Task: estimate the PBEsol result for Ag₃AuAl₄O₈ [Imm2, #44].
Answer: effective mass of electrons 0.58 m_0

Task: estimate the HSE06 result for BeZn₄S₅ [I-4m2, #119].
Answer: effective mass of electrons 0.24 m_0

Q: What does LDA give for Li₁₂As₂BiP [Imm2, #44] (remark: doubtful: the gap is so narrow that the bands may be inverted)?
A: The effective mass of electrons is 0.27 m_0.

Q: What does GAM give for a sheet of H3CdSI3 [P1] (4 layers)?
A: The effective mass of electrons is 0.40 m_0.